{"formula": "Ga27As26S", "sg": "F-43m", "xc": "r2SCAN", "ΔHf [eV atom⁻¹]": -0.44}
{"formula": "Li2PbRh", "sg": "No. 216", "xc": "r²SCAN+rVV10", "magnetic moment [μB per atom]": 0.00}
{"formula": "Ba2AgO2Br", "sg": "R-3m", "xc": "r²SCAN+rVV10", "mass density [g cm⁻³]": 5.14, "signed distance to the hull of all other phases (positive above) [meV per atom]": 27, "cohesive energy (E_coh) [eV atom⁻¹]": 4.64}
{"formula": "c-Si(110) slab", "xc": "r2SCAN", "surface energy [J/m^2]": 1.73, "lab value": "surface energy 1.81 J/m² (single crystal, (110) face, double cantilever beam)"}